Simulation summary

When thermal ALD of Ni2Al3 on Al-terminated Ni2Al3(10-11) using Ni(PF3)4, AlCl3 and H2 in sequence (doses: 10 Pa for 2 s then 100 Pa for 10 s then 100 Pa for 10 s, with 5 s purges) is calculated with a mean-field microkinetic model on optB88-vdW//rev-vdW-DF2 (worse than guessing on published processes) (remark: this model missed its lab check; no growth of Ni2Al3; that may be false, as this functional puts deposition too far uphill), the net Al growth per cycle (200 °C) is 0.00 atoms/nm² and the net Ni growth per cycle (200 °C) is 0.00 atoms/nm².
We ran a mean-field microkinetic model on RPBE//rev-vdW-DF2 (worse than guessing on published processes) on thermal atomic layer deposition of NiAl from Ni(CO)4 followed by Al(C2H5)3 on the Al-terminated NiAl(100) surface (doses: 10 Pa for 2 s then 100 Pa for 10 s, with 5 s purges) (remark: this model missed its lab check; growth from the precursor alone may be false; the model has no sink for the precursor's carbon, so any that stays limits growth; saturation is unsure, as dense layers rebuild the surface; no growth of NiAl, with solid C favoured; that may be false, as this functional puts deposition too far uphill; not yet steady) and found that its net Al growth per cycle (100 °C) is 0.0056 atoms/nm² and its net Ni growth per cycle (100 °C) is 0.046 atoms/nm².